A surface O atom (bonded to 3 Al, and to Al of the adsorbate; 0.1 Å below the adsorbate-free surface's top heavy atom; one of 3 alike) beside intact adsorbed Al(NMe2)3 on bare, unpassivated (0001) surface of the α polymorph of Al₂O₃ (adsorbate coverage of 0.73 per nm²) was studied in r2SCAN+rVV10 (remark: partly dissociated, with a bond stretched by over 18%), where its shortest bond length O-Al equals 1.80 Å, its longest bond length O-Al equals 2.00 Å and its bond length O-Al (to the adsorbate) equals 1.97 Å.